formula & symmetry & case & theory & remark & result & lab value \\
\hline
orthorhombic La$_{2}$WO$_{6}$ & P2$_{1}$2$_{1}$2$_{1}$, No. 19 & - & r2SCAN+U & - & weighted surface energy γ̄ (Wulff shape) 0.86 J m⁻²; area fraction of the dominant facet family in the Wulff shape 31 %; flatness of the equilibrium crystal shape 1.08; elongation ratio of the Wulff shape 1; ECS sphericity 0.93; formation energy of a 5 nm nanoparticle -3.169 eV/atom & - \\
monoclinic PbCu$_{2}$O$_{2}$ & C2/c, No. 15 & (021) surface & r2SCAN & - & surface energy per unit area 0.63 J m⁻² & - \\
orthorhombic Hf$_{2}$WO$_{6}$F$_{2}$ & Cmm2, No. 35 & - & r2SCAN & - & bulk modulus 161 GPa & - \\
AlB2-type manganese diboride & P6/mmm, No. 191 & - & r2SCAN & - & largest atom-resolved magnetic moment 2.92 μB; μ_0M_s 0.00 T; magnitude of the spin polarisation P at the Fermi energy 0.00 %; magnetic energy difference ΔE = E$_{other}$ − E$_{FM}$ (lowest-energy other order) -209 meV per magnetic atom & ordered moment = 2.6 μB (for Mn, 77 K), saturation moment per atom = 0.0833 μB (AlB2 type, bulk magnetic measurements) \\
iridarsenite (iridium diarsenide) & P2$_{1}$/c, No. 14 & - & r2SCAN+rVV10 & - & magnetization M 0.00 μB/atom & - \\
tetragonal Zn$_{4}$BeS$_{5}$ & I$\bar{4}$m2, No. 119 & - & r2SCAN, without spin-orbit coupling, over all directions & - & m$_{e}$* 0.25 m_0 & - \\
rhombohedral FeCrO$_{3}$ & R3c, No. 161 & - & r2SCAN+U & - & largest atom-resolved magnetic moment 3.89 μB; μ_0M_s 0.00 T; magnetic energy difference ΔE = E$_{other}$ − E$_{FM}$ (lowest-energy other order) -140 meV per magnetic atom & - \\
tetragonal Mg$_{2}$CoCuSb$_{2}$ & P$\bar{4}$m2, No. 115 & - & r2SCAN+rVV10 & - & mean atomic volume 18.8 Å3/atom & - \\
hexagonal TaNbN$_{2}$ & P$\bar{6}$, No. 174 & - & r2SCAN & - & bulk modulus 317 GPa & - \\
hexagonal Sr$_{5}$O(PO$_{4}$)$_{3}$ & P6$_{3}$/m, No. 176 & - & r2SCAN & - & largest atom-resolved magnetic moment 0.87 μB; μ_0M_s 0.00 T; magnetic energy difference ΔE = E$_{other}$ − E$_{FM}$ (lowest-energy other order) -5 meV per magnetic atom & - \\
In16Sn15TeO56 & R-3m & - & HSE06 & - & computed energy gap 0.00 eV & - \\
hexagonal BaPtSb & P6$_{3}$/mmc, No. 194 & (11$\bar{2}$4) surface & r2SCAN & - & workfunction 3.48 eV & - \\
orthorhombic CuGa$_{2}$O$_{3}$(OH) & Pmn2$_{1}$, No. 31 & - & the RPA on parting layers (on PBEsol's orbitals, with r2SCAN+D4's spacing and relaxation) & - & ACFDT-RPA exfoliation energy E$_{exf}$ 72.7 meV/Å² & - \\
orthorhombic K$_{2}$MgTe$_{2}$ & Ibam, No. 72 & - & r2SCAN & - & bulk modulus 18 GPa & - \\
orthorhombic BiInF$_{6}$ & Pmc2$_{1}$, No. 26 & interstitial H & the study of a defect in DD-RSH-CAM (with r2SCAN+rVV10's lattice and size correction) & - & DD-RSH-CAM donor ionization energy of interstitial hydrogen (level below E$_{C}$) 1.27 eV; DD-RSH-CAM acceptor ionisation energy of the defect, measured from the valence band edge 5.56 eV; distance of the deepest charge transition level from the closer band edge, calculated with DD-RSH-CAM 1.27 eV; formation energy of interstitial H⁺ with the Fermi level at the valence band maximum (DD-RSH-CAM, H$_{2}$ gas reference) -3.99 eV & - \\
tetragonal CaCo$_{2}$Si$_{2}$ & I4/mmm, No. 139 & - & r2SCAN, from the Fermi surface & - & average plasma frequency ω$_{p}$ 4.15 eV & - \\
tetragonal CsTb$_{7}$Ni$_{4}$Cu$_{12}$Si$_{14}$As$_{2}$ & P4/mmm, No. 123 & - & r2SCAN & - & weighted surface energy γ̄ (Wulff shape) 0.68 J m⁻²; area fraction of the dominant facet family in the Wulff shape 68 %; flatness of the equilibrium crystal shape 4.37; elongation ratio of the Wulff shape 1; ECS sphericity 0.66; formation energy of a 5 nm nanoparticle -0.529 eV/atom & - \\
orthorhombic LiNiSn & Pmmn, No. 59 & (113) surface, non-spin-polarized & r2SCAN & - & workfunction 3.81 eV & - \\
orthorhombic BaSc$_{4}$GeN$_{3}$ & Cmcm, No. 63 & - & r2SCAN & - & magnetization M 0.10 μB/atom & - \\
RbTh2(AsO4)3 & C2/c & neutral O vacancy, O-rich & r2SCAN & - & defect formation enthalpy ΔH$_{f}$ 2.36 eV & - \\
orthorhombic TiWBC & Cmcm, No. 63 & (101) surface & r2SCAN & - & workfunction 4.34 eV & - \\
triclinic Ca$_{16}$YCu$_{31}$O$_{64}$ & P1, No. 1 & - & r2SCAN+U & - & signed distance to the hull of all other phases (positive above) 16 meV per atom & - \\
rhombohedral Y$_{3}$Bi$_{13}$O$_{24}$ & R3, No. 146 & - & HSE06 & - & computed minimum direct band gap 3.56 eV & - \\
Rb5Ti4O6F9 & Cm & - & HSE06 & - & formation energy -3.14 eV/atom & - \\
triclinic KSbTe$_{3}$O$_{12}$·H$_{2}$O & P1, No. 1 & - & r2SCAN & - & computed energy gap 0.37 eV & - \\
triclinic NaPb$_{14}$GdTe$_{24}$ & P1, No. 1 & - & r2SCANh & - & largest atom-resolved magnetic moment 7.09 μB; μ_0M_s 0.06 T & - \\
orthorhombic PtTiCl$_{6}$ & Fdd2, No. 43 & - & r2SCAN+U & - & formation energy -1.24 eV/atom & - \\
monoclinic Bi$_{6}$RhThO$_{8}$(NO$_{3}$)$_{8}$ & Cm, No. 8 & (111) surface & r2SCAN+rVV10 & perhaps lowered by a distortion & surface energy per unit area 0.35 J m⁻² & - \\
tetragonal ZnCrO$_{4}$ (zinc chromate) & I$\bar{4}$, No. 82 & - & r2SCAN & - & crystal density 2.66 g/cm^3; signed distance to the hull of all other phases (positive above) 62 meV per atom; crystal binding energy relative to isolated atoms 4.43 eV/atom & - \\
monoclinic Cu$_{16}$Ta$_{3}$Nb$_{12}$WO$_{48}$ & Cm, No. 8 & - & r2SCAN & - & crystal density 5.49 g/cm^3; crystal binding energy relative to isolated atoms 5.98 eV/atom & - \\
MgNi8In3N2 & P2/m & (001) surface, no spin & r2SCAN & - & workfunction 4.28 eV & - \\
trigonal Mn$_{2}$FeRh$_{3}$ & P$\bar{3}$m1, No. 164 & (10$\bar{1}$3) surface & r2SCAN & - & surface energy per unit area 2.31 J m⁻² & - \\